{"compound": "tetragonal MgAt₂", "space_group": "P4₂/nmc", "method": "r2SCAN+D3(BJ)", "lowest q = 0 optical phonon frequency ν_opt (minus sign if imaginary) [cm^-1]": 19.58}
{"compound": "rhombohedral Cu₃K₃As₂", "space_group": "R-3m", "method": "r²SCAN", "mean high-frequency relative permittivity": 7.082, "n_avg (long-wavelength limit, mean over directions)": 2.661}
{"compound": "orthorhombic Hf₂PbCaO₆", "space_group": "Imm2", "method": "r2SCAN+rVV10", "remark": "doubtful", "average electron effective mass [m_e]": 0.52}
{"compound": "tetragonal GaHgZnKSe₄", "space_group": "I-4", "method": "r²SCAN", "remark": "doubtful", "harmonic average of the effective mass of holes over crystal directions [m_e]": 0.467}
{"compound": "tetragonal GaLaLi₂O₄", "space_group": "I-42m", "system": "at the lattice parameters of Li₂LaAlO₄", "method": "GGA-PBEsol", "ε_s": 13.6}
{"compound": "CsAgSnCl6", "space_group": "P312", "system": "+2.25% shear strain between [11-20] and [1-100]", "method": "r²SCAN", "strain energy [meV atom⁻¹]": 0.223, "shearing stress [GPa]": 0.092}
{"compound": "monoclinic ZnCu₂GeSe₃Te", "space_group": "Cm", "method": "optB86b-vdW", "density of states within about 0.2 eV of the Fermi energy [states/eV per atom]": 0.064}
{"compound": "tetragonal Al₂GaN₃", "space_group": "I-4m2", "system": "ε_biax = -3% in the (001) plane, all other strains zero", "method": "GGA-PBEsol", "avg. NN distance r_NN [angstrom]": 1.865, "smallest first-neighbour distance of gallium [angstrom]": 1.906, "maximum first-shell bond length around gallium [angstrom]": 1.906}
{"compound": "monoclinic Ga₃InAsSb₃", "space_group": "Pm", "method": "PET-MAD-S 1.6 (machine-learned potential)", "E_f [eV/atom]": -0.25}
{"compound": "orthorhombic VCsSe₃", "space_group": "C222₁", "method": "PET-OMat-S (machine-learned potential)", "volume per atom [Å³/atom]": 31.0}
{"compound": "tetragonal AlInBeSe₄", "space_group": "I-4", "method": "DFT-LDA", "average electron effective mass [m_e]": 0.17}
{"compound": "orthorhombic PbSi₃CGe₃", "space_group": "Amm2", "system": "biaxial ε_∥ = +2.25%, (010) plane", "method": "HSE12s", "calculated band-gap energy [eV]": 0.00}
{"compound": "Cd3Zn3SeTe5", "space_group": "P3m1", "system": "at 1 GPa", "method": "r²SCAN", "remark": "without LO-TO splitting", "highest phonon wavenumber at q = 0 (without LO–TO splitting) [cm^-1]": 223}
{"compound": "orthorhombic In₃Ni₃Rh₃Sc₂Y", "space_group": "Imm2", "method": "SG4", "volume per atom [Å³/atom]": 16.1}
{"compound": "tetragonal Co₃Ru₃MoTa", "space_group": "P4mm", "method": "GGA-PBEsol", "density of states within about 0.2 eV of the Fermi energy [states/eV per atom]": 0.871, "G_H [GPa]": 154.4, "Young's modulus E in the Hill approximation [GPa]": 394.5, "C11 [GPa]": 435.2, "C12 [GPa]": 225.0, "C13 [GPa]": 226.8}
{"compound": "tetragonal Al₃MgBa", "space_group": "I-4m2", "system": "uniaxially strained by +1% along [100]", "method": "r²SCAN", "lowest q = 0 optical phonon frequency ν_opt (minus sign if imaginary) [cm^-1]": 109.4}
{"compound": "monoclinic SnHgAgCuSe₂Te₂", "space_group": "C2", "method": "r²SCAN", "smallest first-neighbour distance of tin [angstrom]": 2.606, "maximum first-shell bond length around tin [angstrom]": 2.782}
{"compound": "CaF2", "space_group": "Fm-3m", "system": "-1% uniaxial strain along [110]", "method": "WC", "calculated band-gap energy [eV]": 7.29, "measured": "unstrained CaF2 (Fm-3m): band gap 12.1 eV (bulk)"}
{"compound": "orthorhombic Mo₃B₄", "space_group": "Immm", "method": "HSE", "E_f [eV/atom]": -0.45}
{"compound": "rhombohedral Pb₄KCs₃O₆", "space_group": "R3", "method": "r²SCAN", "mean high-frequency relative permittivity": 4.295, "n_avg (long-wavelength limit, mean over directions)": 2.072, "Δn (n_e − n_o)": 0.008}
{"compound": "monoclinic Sn₂CdPbTe₄", "space_group": "C2/m", "method": "HSE", "calculated direct gap E_g,dir [eV]": 1.052}
{"compound": "TaZnGaMg", "space_group": "I-4m2", "system": "on the lattice of TaZnGaAl", "method": "GGA-PBEsol", "resistivity–mean free path product in the basal plane [10⁻¹⁶ Ω m²]": 12.93, "bulk resistivity × MFP, c direction [10⁻¹⁶ Ω m²]": 8.536}
{"compound": "trigonal SbAl₃P₄", "space_group": "P3m1", "method": "r²SCAN", "remark": "without LO-TO splitting", "highest phonon wavenumber at q = 0 (without LO–TO splitting) [cm^-1]": 450}
{"compound": "monoclinic La₃Y₂LuSb₃Bi₃", "space_group": "Cm", "method": "r²SCAN", "volumetric mass density [g cm⁻³]": 7.379, "avg. NN distance r_NN [angstrom]": 3.155, "unit-cell edge length a [angstrom]": 7.867, "b lattice parameter [angstrom]": 13.62, "cell parameter along the c axis [angstrom]": 7.848, "cell angle beta (conventional cell) [degrees]": 109.5}